Simulation summary

Within harmonic transition-state theory on rev-vdW-DF2, the reaction HCOOH* → COOH* + H* on Mo(110) precovered with 2.3 acac per nm² (1.75 nm² cell, acac: acetylacetonate) (remark: this method missed its lab check on clean surfaces' barriers; the layer has a lower arrangement that the search missed; any barrier to entering the layer is left out; the saddle is mainly another motion than the bond's breaking) is found to have a log10 of the reaction probability per collision from the gas (300 °C, if the layer doesn't block it) of 0.0. Within rev-vdW-DF2, the reaction Ru(cyclo[CH2CHCHCHCHCH])* → Ru* + cyclo[CH2CHCHCHCHCH]* on Ru(0001) precovered with 3.9 CO per nm² (1.02 nm² cell) (remark: DFT didn't follow the whole path) is found to have a Ru-C distance in the transition state (breaking bond) of 2.19 Å, a magnitude of the transition state's imaginary frequency (rigid slab) of 52 cm-1, a net Bader charge on the adsorbate in the transition state of -0.24 e and a zero-point correction to the forward barrier of -0.11 eV. A C atom (in C5HF6O2; bonded to O and 2 C; one of 2 alike) of reacted hexafluoroacetylacetone (enol) (split into C5HF6O2 (on Hf) and H (on O)) on surface-fluorinated monoclinic HfO2(001) bearing 7.6 bridging fluorine atoms per square nanometer (coverage 0.95 × 10¹⁴ cm⁻²) was studied in PBEsol ΔSCF on r2SCAN+rVV10 geometries (remark: its lab check passed, but had no case like this; one of several forms of this termination; the surface is metastable, as it has a lower form; other products may be lower; less sure, as electrons probably drifted into a level that the hole pulls down), where its core-level C 1s binding energy (from the vacuum level of the adsorbate-free surface, calibrated to one measured line) equals 293.17 eV. Within r2SCAN, a free-standing 0.47 nm diameter [010] nanowire of PdSi [Pnma] (4 atoms per repeat, as Pd2Si2, 300 K, current along the wire) (remark: not checked against measurements) is found to have a ballistic conductance (Fermi level shifted by -0.2 eV) of 1.98 G₀, a ballistic conductance (Fermi level shifted by -0.1 eV) of 1.63 G₀, a ballistic conductance (Fermi level shifted by +0.1 eV) of 1.77 G₀ and a ballistic conductance (Fermi level shifted by +0.2 eV) of 2.95 G₀. Within rev-vdW-DF2//r2SCAN+rVV10, EtOH adsorbed on α-cristobalite SiO2(101) with 4.9 Si-H per nm² (non-dissociative adsorption, θ = 0.61 nm⁻²) (remark: not checked against measurements) is found to have an adsorption energy (negative if bound) of -0.30 eV. An ordered monolayer of the thiol C4H10S (R-SH → RS* + H*, R = butyl, H* on a surface anion) on bare (-111)-oriented monoclinic ZrO2 surface (molecules packed at 4.51 per nm², 2 to a cell) was studied in rev-vdW-DF2 (remark: this kind of calculation missed its lab check; such changes were mostly too negative; protons moved, so the layer isn't quite the equation's product), where its change in work function on coating (the step in the vacuum level, with no band bending) equals -1.39 eV. Within PBE0-D3(BJ)//ωB97X-D3(BJ), the gas-phase proton-transfer reaction MoF5 + N2H4 → Mo(NH2NH)F4 + HF (remark: the same calculation in ωB97M-V missed its lab check on activation energies; the saddle lies below the separated products) is found to have an activation enthalpy at 298 K (from separated reactants, doublet path) of -50.4 kJ/mol. An O atom (neighbours Zn at 1.82 Å (which has 4 O), Zn at 1.91 Å (4 O), In at 2.14 Å (6 O)) in amorphous In-Ga-Zn oxide (In:Ga:Zn = 1:1:2) (defect-free, quenched sample 8, 1 eV broadening, energy scale calibrated to ZnO's measured peak) was studied in r2SCAN with half a core hole (remark: such values missed their lab check; a learned potential made the glass), where its onset of the O K-edge absorption (where the cross-section reaches 0.25 Mb) equals 531.51 eV, its centroid of the O K-edge absorption (over 528 to 548 eV) equals 538.77 eV, its peak energy of the O K-edge absorption (1st of 4 peaks) equals 533.1 eV, its peak energy of the O K-edge absorption (2nd of 4 peaks) equals 536.8 eV, its peak energy of the O K-edge absorption (3rd of 4 peaks) equals 539.9 eV and its peak energy of the O K-edge absorption (4th of 4 peaks) equals 546.9 eV. the reaction CH3OH* → CH2OH* + H* on Rh(111) precovered with 11.9 F per nm² (1.01 nm² cell) was studied in RPBE//rev-vdW-DF2 (remark: the barrier may be too high, as the path starts above the reactants' lowest state; only an estimate, as no saddle converged), where its activation barrier from the adsorbed reactant equals 1.93 eV. Within r2SCAN+rVV10, the etch step (*N)(*O)2Si(NH2) + HF(g) → (*N)(*O)SiF(NH2) + *OH (HF breaking the Si-O back bond, with a neighbouring group of the surface as the proton's relay) on amorphous Si2N2O with 1.7 NH2, 3.4 OH and 3.4 NH per nm² (at the Si that starts bonded to O at 1.63, O at 1.64, N at 1.71 and N at 1.72 Å, whose 1.63 Å bond breaks, 1.18 nm² cell) (remark: this method missed its lab check on barriers; its edge-sharing tetrahedra may be unusually reactive; one patch of a glass that a learned potential made; one site of one small amorphous model; the surface is metastable, as it has a lower form) is found to have an activation barrier (from the adsorbed state) of 1.75 eV, a transition-state energy (relative to the separated reactants) of 0.76 eV and a reverse barrier of 1.10 eV. Within r2SCAN, Be/Si co-doped zinc-blende GaN (4.17% Be and 4.17% Si, as fractions of cation sites) (zero stress, one Ga44Be2Si2N48 special quasirandom structure (SQS)) (remark: the same calculation in HSE06 missed its lab check) is found to have a calculated band gap (counting any defect levels) of 2.27 eV. the Mn_5 cluster on a 1T-PtSe2 monolayer (energetically preferred flat adsorption geometry) was studied in r2SCAN+rVV10 (remark: a lower structure may have been missed; the flat form isn't level), where its shortest Mn-Mn distance within the cluster equals 2.67 Å, its shortest distance to a surface Se atom equals 2.48 Å, its net Bader charge on the cluster equals 2.72 e, its net Hirshfeld spin moment on the cluster equals 4.3 μB and its adhesion energy against the free cluster frozen in this shape (positive if bound) equals 6.24 eV. The reaction La-O + NH3 → La-NH2 + H-O of one molecule with one La-O bond in amorphous-phase La2O3 (one typical site: 2.34 Å bond, attacked La with 7 O neighbors, leaving O with 4 La neighbors, angles to the bond 96°, 102° and 102°) was studied in PBE0-D3(BJ) on r2SCAN+rVV10 geometries (remark: not checked against measurements; a learned potential made the glass; other bonds change too; the search is unsure in glasses with a metal), where its energy of the molecule beside the bond before it reacts (relative to the free gas and the empty glass) equals -0.27 eV. A C atom (in C5H7O; bonded to H and 2 C, and to Ti of the surface) of reacted acetylacetone (enol) (split into C5H7O (on Ti), O (on Ti) and H (on Ti)) on bare Ti(0001) (coverage 0.84 per nm²) was studied in PBEsol ΔSCF on r2SCAN+rVV10 geometries (remark: not checked against measurements; other products may be lower), where its core-level C 1s binding-energy shift (relative to C bonded to H and 2 C in gaseous Hacac, after adding the adsorbate-free surface's work function) equals -1.68 eV. Ga/Gd co-doped zinc-blende AlN (8.33% Ga and 8.33% Gd, as fractions of cation sites) (zero stress, one Al40Ga4Gd4N48 special quasirandom structure (SQS)) was studied in r2SCAN (remark: not checked against measurements), where its energy relative to the wurtzite phase equals 49.2 meV per formula unit. Within ωB97X-D3(BJ), the gas-phase formation of MoH2F4 and SiH3F from MoHF5 and SiH4 via ligand exchange (remark: a species has a lower, rearranged form) is found to have a Mo-H distance (new bond in the first product) of 1.64 Å, a Mo-H Mayer bond order (new bond in the first product) of 0.93 and a Hirshfeld charge on the Mo in the first product of 0.96 e.